DFT results

VASP (PBEsol with hybrid band edges) gives GaAs–GaSb alloy (40% GaSb) doped with Be to 10^18.85 cm⁻³ and grown at 650 °C at anion share 0.5 a log₁₀(p/cm⁻³) of 18.85, a log10 of the compensating charge density in cm⁻³ of 14.28 and a dopant chemical potential relative to saturation of -0.347 eV.
Our DFT code (r2SCAN) gives WS2, doped with 10^17 cm⁻³ Ta, grown at 900 °C with anion share 0 (remark: an upper limit) a log10 of the compensating charge density in cm⁻³ of 12.